formula, symmetry, case, method, result
CoPtAl2, "P21, #4", +1.5% uniaxial deformation along [100], PBEsol+DMFT, max. long-lived d moment (PM state) 0.425 Bohr magnetons; maximum instantaneous local moment of a d shell 1.389 Bohr magnetons; m*/m_band 1.577
Nb2W7, P-3m1, -, PBEsol+DMFT, max. long-lived d moment (PM state) 0.055 Bohr magnetons; maximum instantaneous local moment of a d shell 1.696 Bohr magnetons; m*/m_band 1.018
Fe7Co2Al3, Immm, Immm order with 33% unlike pairs, PBEsol+DMFT, max. long-lived d moment (PM state) 2.367 Bohr magnetons; maximum instantaneous local moment of a d shell 2.639 Bohr magnetons
Cr2VNb2N5, "P-1, #2", C2/m-ordered, PBEsol+DMFT, max. long-lived d moment (PM state) 2.633 Bohr magnetons; maximum instantaneous local moment of a d shell 2.902 Bohr magnetons
TiMnPdCd, "Pmmm, #47", (010) plane strained biaxially by -1.5%, PBEsol+DMFT, max. long-lived d moment (PM state) 1.908 Bohr magnetons; maximum instantaneous local moment of a d shell 2.668 Bohr magnetons; m*/m_band 3.121
Ti2V2CN3, "Cmmm, #65", +1.2% uniaxial deformation along [001], PBEsol+DMFT, max. long-lived d moment (PM state) 0.388 Bohr magnetons; maximum instantaneous local moment of a d shell 1.805 Bohr magnetons; m*/m_band 1.440
InMnOSe, P4/nmm, -, PBEsol+DMFT, max. long-lived d moment (PM state) 4.604 Bohr magnetons; maximum instantaneous local moment of a d shell 4.652 Bohr magnetons
SrNiMnGe2, "I-4m2, #119", -, PBEsol+DMFT, max. long-lived d moment (PM state) 2.462 Bohr magnetons; maximum instantaneous local moment of a d shell 2.943 Bohr magnetons
TaCo2, Fd-3m, -1.5% uniaxial strain along [111], PBEsol+DMFT, max. long-lived d moment (PM state) 0.254 Bohr magnetons; maximum instantaneous local moment of a d shell 1.477 Bohr magnetons; m*/m_band 1.365
Sr2PdGa3, P63/mmc, -, PBEsol+DMFT, max. long-lived d moment (PM state) 0.005 Bohr magnetons; maximum instantaneous local moment of a d shell 0.693 Bohr magnetons; m*/m_band 1.003
Co2NiAl, "P4/mmm, #123", -, PBEsol+DMFT, max. long-lived d moment (PM state) 0.829 Bohr magnetons; maximum instantaneous local moment of a d shell 1.580 Bohr magnetons; m*/m_band 2.270
TaTiCo6, "Pmm2, #25", -, PBEsol+DMFT, max. long-lived d moment (PM state) 0.556 Bohr magnetons; maximum instantaneous local moment of a d shell 1.612 Bohr magnetons; m*/m_band 1.811
α-NiMoO4, -, (100) plane strained biaxially by +0.8%, PBEsol+DMFT, max. long-lived d moment (PM state) 1.847 Bohr magnetons; maximum instantaneous local moment of a d shell 1.896 Bohr magnetons
V2Ga3, P-1, -, PBEsol+DMFT, max. long-lived d moment (PM state) 0.197 Bohr magnetons; maximum instantaneous local moment of a d shell 1.900 Bohr magnetons; m*/m_band 1.276
Sr2Ni2CP2, "C2/m, #12", -, PBEsol+DMFT, max. long-lived d moment (PM state) 0.034 Bohr magnetons; maximum instantaneous local moment of a d shell 1.060 Bohr magnetons; m*/m_band 1.110
Pd2Ni3In2, "C2/m, #12", +4.5% shear deformation between [100] and [010], PBEsol+DMFT, max. long-lived d moment (PM state) 0.319 Bohr magnetons; maximum instantaneous local moment of a d shell 1.009 Bohr magnetons; m*/m_band 1.807